Simulation summary

## C54 titanium digermanide (Fddd, no. 70), (010) face, 6.5 Å thick film
DFT (PBE) results
work function: 4.5 eV

## MoNb2CN2 (P-6m2, no. 187), (11-20) face, 4.4 Å thick film
rev-vdW-DF2 results
work function: 4.2 eV

## MoTaN (P4/nmm, no. 129), (100) face, 7.7 Å thick film
DFT (PBE) results
work function: 3.9 eV

## indium metal (Fm-3m, no. 225), (311) face, 10.1 Å thick film
DFT (PBE) results
work function: 3.8 eV
experiment: In (tetragonal, I4/mmm): work function = 4.12 eV

## GeBi2Te4 (R3m, no. 160), atomically thin sheet, 2 layers thick
rVV10 results
remark: doubtful
work function: 5.5 eV

## NiCoSi4 (R-3m, no. 166), (11-20) face, 5.7 Å thick film
DFT (PBE) results
work function: 4.7 eV

## Al2Ti4CN (P-3m1, no. 164), (11-20) face, 4.5 Å thick film
DFT (PBE) results
work function: 3.7 eV

## rock-salt lanthanum monosulphide (Fm-3m, no. 225), (001) face, 11.6 Å thick film
DFT (PBEsol) results
work function: 2.2 eV
experiment: LaS (phase not stated): work function = 4.15 eV (1700 K, thermionic emission)